DFT results

With B2GP-PLYP-D3(BJ)//ωB97X-D3(BJ), we obtain for the gas-phase dissociative electron attachment e⁻ + LaCl3(PMe3) → LaCl2(PMe3) + Cl⁻ (remark: not checked against measurements) a thermochemical threshold energy at 0 K of 2.17 eV. With DFT-r2SCAN, we obtain for an In atom (neighbours O at 2.06, 2.11, 2.17 and 2.19 Å; H at 1.81 Å; nearest metal Zn at 3.01 Å; 1.81 Å from the defect) at an O vacancy holding one H (charge -1; as H on metal; the missing O was bonded to 3 In; nearest metals In at 1.9 Å, In at 2.2 Å, In at 2.2 Å, Zn at 3.5 Å and Zn at 3.5 Å) in amorphous In-Ga-Zn-O (In:Ga:Zn = 3:1:2) (remark: such values missed their lab check, which had only other elements; a learned potential made the glass; it may ionize in a larger cell; metals trap two of the electrons, and in HSE06 such forms are almost never as stable as charge +1; includes a lasting rearrangement of the glass) a quadrupole coupling C_Q of ¹¹⁵In of 226 MHz and a field-gradient asymmetry η of 0.73.